Calculated properties

According to r²SCAN+D3(BJ), a 2D sheet of OsOCl$_2$ (space group Immm) (2-layer stack) (remark: doubtful) has a work function of 5.17 eV.